| compound | space group | system | experimental value | method | remark | result |
|---|---|---|---|---|---|---|
| rock-salt LiCl | Fm-3m | +2% biaxial strain in the (001) plane | - | DFT (LDA) | doubtful | hole eff. mass (directional harmonic avg.) 1.099 m₀ |
| AlTaTi2C2 | P6_3/mmc | -3.6% (0001) biaxial strain, out-of-plane dimension fixed | - | DFT-PBEsol | - | average DOS within approximately ±0.4 eV of the Fermi level 0.338 states/eV per atom; energy difference ΔE with respect to the unstrained lattice 51.99 meV per atom; average of the two in-plane principal stresses (tension taken as positive) -19.73 GPa |
| gold monobromide | - | ultrathin sheet, strained -1% along both in-plane axes | - | SevenNet-l3i5 (machine-learned potential) | doubtful: it relaxed to a cell whose proportions differ from the given one's by over 8% | energy difference ΔE with respect to the unstrained lattice 0.546 meV per atom; mean in-plane 2D stress (positive = tensile) -0.187 N/m |
| ordered PbZr0.5Ti0.5O3 | Pmm2 | [010] axis strained uniaxially by -4.5% | - | PBEsol0 | - | calculated bandgap 4.00 eV |
| Pb3Ta2O8 | C2 | - | - | DFT-r2SCAN | - | calculated lowest direct bandgap 3.482 eV |
| InCu2ScO4 | P-3m1 | +2% [1-100] uniaxial strain, lateral dimensions fixed | - | DFT-HSE06 | - | calculated lowest direct bandgap 2.772 eV |
| rock-salt hafnium monocarbide | Fm-3m | - | shear modulus 179 GPa (ceramic, 298 K, self-bonded sintered compact), Young's modulus 464 GPa, C11 500 GPa (B1 NaCl, 298 K), C12 114 GPa (B1 NaCl, 298 K), C44 180 GPa (B1 NaCl, 298 K), Poisson's ratio 0.18 (298 K) | MACE-MPA-0 (machine-learned potential) | - | arithmetic mean of the Voigt and Reuss shear moduli 205.0 GPa; Young's modulus (Voigt–Reuss–Hill average) 496.9 GPa; elastic modulus C11 570.0 GPa; elastic modulus C12 146.5 GPa; elastic modulus C44 200.6 GPa; Poisson's ratio (Voigt–Reuss–Hill average) 0.212 |
| RhCuAs | P-62m | - | - | WC | - | average DOS within approximately ±0.2 eV of the Fermi level 0.456 states/eV per atom |